Computed values

ZrN (Fm-3m), in shear on (111) along [1-10], other stresses relaxed by RPBE (remark: the same calculation in r2SCAN missed its lab check) → ideal shear strength τ_max (first peak of true stress vs. strain) 25.2 GPa
cristobalite-like germanium diselenide (I-42d, tetragonal), Ag_Ge by HSE06 hybrid DFT (remark: this charge state isn't settled) → Ag–Se nearest-neighbour bond length for charge +3 2.70 angstrom, off-centre displacement of the Ag atom at charge +3 1.71 angstrom, Ag–Se nearest-neighbour bond length for charge +2 2.59 angstrom, off-centre displacement of the Ag atom at charge +2 1.89 angstrom, Ag–Se nearest-neighbour bond length for charge +1 2.53 angstrom, off-centre displacement of the Ag atom at charge +1 1.88 angstrom